First-principles data

Compound & Space group & Theory & Bulk modulus [GPa] \\
\hline
TaNiCo$_4$ & F$\bar{4}$3m & EAM (force field) & 178 \\
Cu$_2$InAuSn$_2$ & P$\bar{4}$m2 & HSE06 hybrid DFT & 76 \\
K4Pb2S2TeSe & Pm & PET-OMAD-S (machine-learned potential) & 12 \\
MgScPt & Cmcm & MACE-MPA-0 (machine-learned potential) & 96 \\